[LDA] Mg₂Pd(100) slab in I4/mcm, tetragonal, t_film = 12.6 Å: work function = 3.56 eV
[MVS] TiMoC, (110)-cut slab, thickness ~8 Å, Hf replacing the outermost Ti atoms: work function = 3.12 eV